DFT results

Sc<sub>2</sub>InGa<sub>4</sub>AlAs<sub>8</sub> in No. 6
functional: DFT (LDA)
remark: doubtful: it includes the strain energy of another functional's geometry
ΔE<sub>mix</sub> vs. Pm In<sub>3</sub>Ga<sub>4</sub>AlAs<sub>8</sub> and Pm Sc<sub>3</sub>Ga<sub>4</sub>AlAs<sub>8</sub>: 7.641 meV/atom